Simulation summary

Calculations on Mn2FePd3Ni3 [R32, No. 155] with r2SCAN+rVV10 (remark: not the ground state; doubtful: it includes the strain energy of another functional's geometry) yield an energy of mixing from FePdNi and MnPdNi in the P-6m2 structure of 3.057 meV/atom.